Calculations on a Ga atom (bonded to 5 O; 3.41 Å from the defect) at an O vacancy (charge 0; the missing O was bonded to 3 Ga; nearest metals Ga at 1.4 Å, Ga at 1.7 Å, Ga at 2.8 Å, Ga at 3.1 Å and Ga at 3.3 Å) in amorphous In-Ga oxide (In:Ga = 1:5) with r2SCAN (remark: not checked against measurements; a learned potential made the glass; includes a lasting rearrangement of the glass; with the core hole its sign may differ) yield an initial-state Ga 1s core-level binding energy shift relative to the Ga average in the defect-free film of -0.25 eV and an initial-state Ga 1s core-level binding energy shift relative to the same atom in the defect-free structure of -0.26 eV.
Calculations on an In atom (neighbours O at 2.03, 2.07, 2.12, 2.15 and 2.16 Å; nearest metal In at 3.14 Å; 4.92 Å from the defect) at an O vacancy with one H 3.2 Å away (charge 0; as H on metal; the missing O was bonded to 2 Ga and 1 Zn; the metals nearest to the vacant site are Ga at 1.8 Å, In at 1.9 Å, Zn at 1.9 Å, Ga at 3.2 Å and Ga at 3.3 Å) in amorphous In-Ga-Zn oxide (In:Ga:Zn = 2:1:1) with HSE06 on r²SCAN geometries (remark: a learned potential made the glass; this form is never the stable one in HSE06) yield a s-orbital spin population in the atom's PAW sphere of 0.003 electrons, a p-electron spin moment of the atom within its PAW sphere of 0.001 electrons and an on-site d spin population (PAW sphere) of 0.001 electrons.
Calculations on Ti–O bond cleavage in Ti(OH)3-OTi(OH)3 (a cluster model of TiO2) by H2PO4⁻ in aqueous solution (3 further explicit waters, etchant at 1 mol/L, a path on which the metal first binds the new group) with ωB97M-V/SMD//B3LYP-D4 (remark: this method missed its lab check; the metal has fewer neighbors than in many solids, so may react far more easily than its film; the metal may hold too few waters; ωB97M-V's barriers on metals are below measured ones; forms with a further bridge, which can be much lower, were left out) yield a contribution of the gas-phase electronic energy to Δ‡G at T = 25 °C of 110.9 kJ mol⁻¹, a contribution of the zero-point energy change to the free energy of activation at 25 °C of 2.6 kJ mol⁻¹, a thermal enthalpy contribution to the Gibbs free energy of activation at 25 °C of -2.0 kJ mol⁻¹ and a −TΔ‡S (25 °C) of 3.6 kJ mol⁻¹.
Calculations on the gas-phase ligand exchange CuI + Al(N(CH3)2)3 → Cu(N(CH3)2) + Al(N(CH3)2)2I with r²SCAN-D4//ωB97X-D3(BJ) (remark: not checked against measurements) yield a heat of reaction ΔH at 298 K of 102.0 kJ mol⁻¹.
With HSE06, we obtain for a Ge-for-As substitution in Al1 As8 Ga7 [#216] (an ordered alloy, on the 16e site with 4 Ga neighbours at a mean 2.46 Å) a nearest-neighbour distance dNN of Ge (neighbour: Ga), charge 0 of 2.41 Å and an off-centre displacement of the Ge atom at charge 0 of 0.03 Å.
Calculations on the reaction AlH3(N(CH3)3)* → AlH3* + N(CH3)3* on Mo(110) precovered with 2.3 acac per nm² (1.75 nm² cell, acac: acetylacetonate) with rev-vdW-DF2 (remark: this method missed its lab check on clean surfaces' barriers; the layer has a lower arrangement that the search missed; only an estimate, as no saddle converged) yield a TS energy vs. gas-phase reactant of -1.56 eV.
Calculations on a gallium dangling bond bonded to three N with Si substituted for the gallium atom, near the interface of SiO2 on the polar faces of Al0.25Ga0.75N (0.5 Å into the Al0.25Ga0.75N from interface 1, the metal face, (0001), of Al0.25Ga0.75N against SiO2) with HSE06 (remark: one site in one model) yield a total spin magnetisation in charge state +2 of 0.00 Bohr magnetons, a minimum bond length at the Si atom (Si–N bond), charge state +2 of 1.706 Å and an IAO charge of the Si atom, charge state +2 of 1.50 e.
Calculations on randomly placed Zr vacancies in Al3 Zr4 [#191] (6.2 per 100 lattice sites, or 11% of the Zr sites, begun with parallel moments) with PBEsol (remark: many defects may have changed form on relaxing; relaxed without spin) yield a root mean square deviation (RMSD) of atomic positions from the lattice sites of 0.28 Å and a maximum principal strain relative to the perfect crystal at equal volume, in any cell, ±2 percentage points of 2.2 %.
With rev-vdW-DF2, we obtain for an ordered monolayer of the amine C6H7N (R-NH2 → RNH2*, R = phenyl) on clean copper (110) surface (remark: this kind of calculation missed its lab check) a most stable coverage by energy per molecule (among 3.19, 3.72 and 4.46) of 3.19 molecules/nm².
Calculations on an O atom (bonded to 2 In and 2 Zn; 3.65 Å from the defect) at an O vacancy holding two H (charge +2; as one H on metal and a hydroxyl; the missing O was bonded to 2 In and 2 Zn; nearest metals In at 1.9 Å, Zn at 2.1 Å, Zn at 2.2 Å, In at 2.6 Å and Zn at 3.7 Å) in a-InGaZnO (In:Ga:Zn = 5:1:3) with r2SCAN (remark: such values missed their lab check; a learned potential made the glass) yield a C_Q (e²qQ/h) of ¹⁷O of 2.42 MHz and an EFG asymmetry parameter η of 0.54.
Calculations on solid Ti(C4H10Se)2Cl4 (C4H10Se has SMILES CC[Se]CC) (molecular crystal, space group P21/c, 4 formula units per primitive cell) with r²SCAN+rVV10//rev-vdW-DF2 (remark: the same calculation in rev-vdW-DF2 missed its lab check on differences between like compounds; melting and decomposition are ignored) yield a common logarithm of the equilibrium vapor pressure in Pa at 25 °C of -5.7, a common logarithm of the equilibrium vapor pressure in Pa at 125 °C of 0.1, a common logarithm of the equilibrium vapor pressure in Pa at 175 °C of 2.0, a common logarithm of the equilibrium vapor pressure in Pa at 225 °C of 3.5 and a temperature for a sublimation pressure of 1 Torr of 453 K.
With ωB97X-D3(BJ), we obtain for the gas-phase reaction MoCl5 + HBr → MoBrCl4 + HCl an interatomic distance R(Mo-Br) of the newly created bond in the first product of 2.37 Å, a Mayer bond index for the Mo-Br bond formed in the first product of 1.18, a q_Hirshfeld(Mo) in product 1 of 0.63 e, a r_H–Cl (new bond in product 2) of 1.28 Å and a H-Cl Mayer BO (bond formed, product 2) of 0.99.
With HSE06, we obtain for C on B's site next to a vacancy of B in h-BN [P63/mmc] (at the measured lattice, charge -1, spin 1/2, about Cs symmetry, nucleus: B with 3 N at 1.40 to 1.49 Å, 3.75 Å from the atom with the most spin) (remark: in a test radical the isotropic part was over 25% off the all-electron value) a ¹¹B Fermi contact term A_iso of 9.75 MHz and a dipolar hyperfine coupling T of ¹¹B (A∥ = a_iso + 2T) of 5.07 MHz.
Calculations on a C atom (in C2H3O2, which has no bond to the surface; bonded to 3 H and C) of reacted acetic acid (split into C2H3O2 (with no bond to the surface) and H (on N)) on NH2/NH3-terminated GaN(0001) (3:1, one adsorbate on each top Ga atom) (coverage 0.95 per nm²) with HSE06 ΔSCF on r²SCAN+rVV10 geometries (remark: not checked against measurements; the slab has an unscreened polarization field; other products may be lower) yield a C 1s BE shift (reference: C attached to C and 3 H in AcOH vapor) of -2.70 eV.
With r²SCAN+rVV10, we obtain for a 5-atom rhenium cluster supported on β-Si3N4(10-10) bearing 4.5 NH2 and 4.5 NH per square nanometre (lowest form found, unreacted with the surface) (remark: this method missed its lab check; may include a change of the surface itself; rests on an intact structure that is metastable against reacting with the surface) a binding energy per atom relative to isolated adatoms (positive = bound) of 3.66 eV, an energy to remove one atom from the cluster as an isolated adatom of 4.68 eV, a per-atom energy with the bulk metal as zero of 3.54 eV, a mean adsorption energy per atom relative to free atoms (positive = exothermic) of 4.42 eV and an E_frag (3 + 2 atoms, fragments adsorbed) of 6.09 eV.
With HSE06, we obtain for the vacancy-Al pair (Vac_{O}–Al_{Ge}) in alpha-quartz GeO2 (in its lowest form at each charge) (remark: the pair may not be bound; not checked against measurements) a relaxation volume in charge state -1 with the Fermi level at the valence band maximum of -1.7 Å³, an Ω_rel for q = -1 with EF at the conduction-band minimum of -10.6 Å³, a dE_f/dε_∥ ((001) biaxial strain, tension positive, charge state -1, EF = E_VBM) of -15 meV/%, a strain sensitivity of the defect formation energy under [100] uniaxial tensile stress, signed minimum over orientations (q = -1, Fermi level at VBM) of -18 meV/% and a maximum strain derivative of the defect formation energy over orientations, uniaxial tension along [100], charge state -1, Fermi level at the VBM of 4 meV/%.
With CCSD(T)//ωB97X-D3(BJ), we obtain for the gas-phase DEA channel Mo(SiH3)F5 + e⁻ → MoF5⁻ + SiH3 (remark: not checked against measurements; some of this molecule's thresholds have a large triples correction) a thermochemical threshold at 0 K of -2.36 eV.
Calculations on an O atom (in H2O, which has no bond to the surface; bonded to 2 H; accepting an H bond from N, donating an H bond to O) of reacted H2O2 (split into O (on Ti) and H2O (with no bond to the surface)) on (111) surface of TiN with a full NH overlayer where the next nitrogen layer would lie (coverage 1.08 per nm²) with RPBE ΔSCF on r²SCAN+rVV10 geometries (remark: its lab check passed, but had no case like this; an idealized termination; other products may be lower; a charge-transfer final state, so the main line may lie higher) yield a binding energy of the O 1s photoemission line (zero at the Fermi level, calibrated using one measured line) of 532.97 eV.
With ωB97M-V//ωB97X-D3(BJ), we obtain for the reactant complex of the gas-phase reaction Ru(dmpd)2 + C6H5OH → Ru(OC6H5)(dmpd) + Hdmpd (singlet; second reactant: a molecular model of a phenolic hydroxyl; surface modeled: an oxidised carbon mask, or a resist; Hdmpd: 2,4-dimethyl-1,3-pentadiene, dmpd: 2,4-dimethylpentadienyl) (remark: not checked against measurements) an enthalpy at 298 K with respect to the infinitely separated reactants of -35.9 kJ mol⁻¹.
With ωB97X-D3(BJ), we obtain for the vapour-phase abstraction Al(CH3CH(CH3)O)(CH3)2 + H → Al(CH3CH(CH2)O)(CH3)2 + H2 a q_Hirshfeld(Al) in product 1 of 0.60 e, a length of the new H-H bond in the second product of 0.76 Å and a Mayer bond order of the new H-H bond in the second product of 1.00.
With r²SCAN with HSE06 band edges, we obtain for an interstitial Pd atom in normal spinel MgAl2O4 (remark: a lower state may be missing; less sure for a partly filled d or f shell; an unsure finite-size correction; the host's gap may be too narrow) a (3+/2+) triple donor level above the valence band of 1.92 eV and a (3+/2+) triple donor level below the conduction band of 5.26 eV.
With dielectric-dependent range-separated hybrid r²SCAN, we obtain for the adsorbed K atom on suspended single-layer penta-PdSe2 a stable defect charge q (EF = midgap) of 1 e, a stable charge state, max. of 1 e and a most negative stable charge state of -1 e.
With HSE06, we obtain for a Rh-for-Ti substitution in antiferrodistortive SrTiO3 (charge 0, spin 1/2, about C1 symmetry, nucleus: O with 2 Ti at 1.93 to 1.98 Å and 2 Sr at 2.64 to 2.68 Å, 4.26 Å from the atom with the most spin) (remark: some of the distortion may be the host's own) an isotropic ¹⁷O HFCC of -1.15 MHz, a ¹⁷O anisotropic hfi parameter (A∥ − a)/2 of -1.14 MHz, a ¹⁷O quadrupolar coupling constant CQ of -1.28 MHz, an EFG asymmetry parameter η of 0.04, a net unpaired spin inside the atomic Voronoi polyhedron of 0.006 electrons and an atomic p spin population ρp (PAW sphere) of 0.005 electrons.
With HSE06 ΔSCF on r²SCAN+rVV10 geometries, we obtain for a surface Hf atom (bonded to 4 O and 2 F, and to F of the adsorbate; 1.0 Å below the adsorbate-free surface's top heavy atom) beside intact adsorbed MoF6 on fluorinated m-HfO2(001) with 7.6 bridging F/nm² (coverage 0.95 per nm²) (remark: its lab check passed, but had no case like this; one of several forms of this termination; the surface is metastable, as it has a lower form; partly dissociated, with a bond stretched by over 18%; its calibration, in a metal, may not carry over; at best metastable, as a reacted form is lower; less sure for a transition metal in a compound) a BE(Hf 4f7/2) relative to E_vac of the surface prior to adsorption (single-line experimental calibration) of 23.58 eV.